Simulation summary

Within PBE, a neutral vacancy on the tantalum sublattice (site 1 of 2) in HfTa4C5 [Immm] (30-atom cell) is found to have a DOS within ~0.4 eV of EF of 0.256 states/eV per atom. Within r2SCAN, a titanium dopant on a niobium site in VTaNbC3 [P3m1] (1 in 4) (remark: doubtful: the cells may differ in a second way, such as a distortion that only some of them made, so their differences needn't come from the stated change) is found to have a DOS within ~0.4 eV of EF of 0.359 states/eV per atom. BaSi2 [I41/amd] was studied in PBEsol, where its DOS within ~0.4 eV of EF equals 0.318 states/eV per atom. Within PBE, Mo4Se3Te5 [Pm] is found to have a DOS within ~0.4 eV of EF of 0.345 states/eV per atom.